formula, symmetry, theory, remark, formation energy referenced to the P-43m phases of MgCd3S4 and MgCd3Se4 [meV atom⁻¹]
rhombohedral MgCd3Se3S, No. 160, WC, doubtful: it includes the strain energy of another functional's geometry, 4.166